intermediate in aqueous HF cleavage of the Hf-N bond of HfF3-NHHf(OH)3, a cluster model of an oxidised Hf nitride surface, 3 further explicit waters, etchant at 1 mol/L, a path on which the metal first binds the new group; at this point: with the bond whole and a new group other than water on the metal; B3LYP-D4/C-PCM; d(Hf–N) for the bond to the leaving group 2.295 angstrom; length of the new Hf-O bond 2.242 angstrom; entering group–reaction centre–leaving group bond angle 90 °
amorphous-phase In2O3, In atom (bonded to 6 O; 3.48 Å from the defect) at an O vacancy holding two H (charge +2; as one H on metal and a hydroxyl; the missing O was bonded to 4 In; nearest metals In at 2.1 Å, In at 2.1 Å, In at 2.4 Å, In at 2.6 Å and In at 3.5 Å); HSE06 on r2SCAN geometries (remark: such values missed their lab check, which had only other elements; a learned potential made the glass); ¹¹⁵In quadrupolar coupling constant C_Q 138 MHz
4H-silicon carbide (P63mc), Ta incorporated on the C sublattice, 4H polytype, quasi-cubic (k) C site, charge +3, Ta relaxed off the site, like an interstitial beside a vacancy; HSE (remark: from a small supercell, whose images affect the defect strongly); d(Ta–C) for the nearest C atom among the neighbours of Ta and of its original site 2.10 angstrom; Ta–C stretching force constant for the nearest C among the neighbors of Ta and of its initial site 13.5 eV/Å²; interatomic distance from Ta to each of its 2nd to 3rd nearest C among the neighbours of Ta and of its original site 2.12 angstrom; Ta–C stretching force constant for the 2nd to 3rd nearest C atoms among the neighbors of Ta and of its initial site 12.1 eV/Å²; length of each of the 2 shortest Ta–Si contacts, counting neighbors of Ta and of its unrelaxed position 2.33 angstrom; spring constant for stretching between tantalum and each of the 2 closest silicon atoms adjacent to it or to its initial position 19.1 eV/Å²
gaseous SiCl3(NCO), name: trichloro(isocyanato)silane; binary-encounter-Bethe (BEB) theory on G0W0 levels//ωB97X-D3(BJ) (remark: this method missed its lab check); peak value of the total electron ionisation cross-section Q_ion 16.4 Å²
zinc-blende GaAs (F-43m), N on As's site next to S on As's site, charge 0, spin 1/2, about Cs symmetry, nucleus: Ga with 1 S at 2.42 Å and 3 As at 2.44 to 2.45 Å, 4.46 Å from the atom with the most spin; PBEsol on HSE06 geometries (remark: this charge is never the stable one; probably depends on the cell's size; rough, as it's sensitive to the k-mesh; the isotropic part lacks core polarization); Fermi contact term for ⁶⁹Ga 173 MHz; b(⁶⁹Ga) (axial hf term, A∥ = a + 2b) 4.33 MHz
the aqueous cleavage of the Si-O bond of Si(OSiH3)(OH)2-OSiH3 (a cluster model of SiO2) by F⁻, 6 further explicit waters, etchant at 1 mol/L, associative path; ωB97M-V/SMD//B3LYP-D4 (remark: this method missed its lab check); electronic energy of the pre-reaction complex with respect to the separated reactants -62.8 kJ mol⁻¹; electronic energy of TS1 (Si–F bond formation) relative to the isolated reactants -46.7 kJ mol⁻¹; relative electronic energy of the adduct intermediate (separated reactants set to zero) -66.9 kJ mol⁻¹; relative electronic energy of TS2 (Si-O scission, separated reactants as zero) -15.8 kJ mol⁻¹; electronic energy of the product complex relative to the isolated reactants -45.1 kJ mol⁻¹
niobium disilicide (NbSi2) (P6222), free-standing 0.82 nm diameter [10-10] nanowire, 30 atoms per repeat, as Nb10Si20; PBEsol on rescaled r2SCAN geometries (remark: its moments gain little, and may vanish with more k-points); max. site magnetic moment 0.10 Bohr magnetons; lowest signed atom-resolved magnetic moment (positive along the largest moment) 0.00 Bohr magnetons; summed site magnetic moments Σm_i per 30-atom cell 0.74 Bohr magnetons
amorphous In-Ga-Zn oxide (In:Ga:Zn = 2:1:2), O atom (bonded to 1 In, 1 Ga and 2 Zn; 3.90 Å from the defect) at interstitial H (charge +1; as a hydroxyl; nearest metals Zn at 2.5 Å, Zn at 2.5 Å, Ga at 2.5 Å, In at 2.7 Å and In at 3.2 Å); HSE06 on r2SCAN geometries (remark: such values missed their lab check; a learned potential made the glass); nuclear quadrupole coupling constant C_Q of ¹⁷O 2.34 MHz